Bi1 Na2 Se2 Te2 Y1 [P2/m, monoclinic]
functional: PBEsol
bulk modulus K: 34 GPa

Pt1 V1 [P4/mmm, tetragonal], under uniaxial strain of -1% in the [001] direction
functional: HSE06
remark: without LO-TO splitting
highest optical phonon frequency at Γ: 247 cm^-1

Ca2 O1 S1 [R-3m, rhombohedral]
functional: HSE06
remark: doubtful: two programs disagree under PBEsol
ΔE_f: -2.52 eV per atom

Ag1 Ba1 Zr1 [P4/nmm, tetragonal]
functional: r²SCAN+SOC
atomic volume: 31.0 Å3/atom

Ca2Mg4Te5S [C2/m]
functional: GAM
atomic volume: 28.2 Å3/atom

Hg1 Pb2 Se4 Sn1 [P2/m, monoclinic]
functional: mBEEF
atomic volume: 27.5 Å3/atom

In2AuAlSb2P2 [P1]
functional: r²SCAN
electron effective mass m*: 0.12 m_e

Ba3ZnO [Pm-3m]
functional: HSE06
atomic volume: 33.0 Å3/atom